First-principles data

r2SCAN meta-GGA run on B on an interfacial Si site (coincidence interface, Si-terminated NiSi2(111) / Ta-terminated WC-type TaN(0001)), area per solute 0.88 nm², supercell with 7:12 surface cells, rotation angle 10.9°, in-plane strains in TaN of -1% and -1% (remark: not checked against measurements; an idealized interface, with no sites tried inside the TaN) finished: lowest segregation energy, referenced to a substitutional site in bulk NiSi2 (negative values favour segregation) = -0.97 eV
CCSD(T) with measured sublimation enthalpies run on balanced reaction W(CO)6(g) + 6 N2O(g) ⟶ W(s) + 6 N2(g) + 6 CO2(g) finished: reaction enthalpy at 298 K = -19.95 eV